- 4H-SiC in P63mc, Y on Si's site, 4H polytype, charge 0, spin 1/2, on the quasi-cubic site of Si, about Cs symmetry: DD-PBE0 on HSE06 geometries net spin on all the C atoms 0.88 electrons, net spin on all the Si atoms 0.04 electrons, net spin on all the Y atoms 0.09 electrons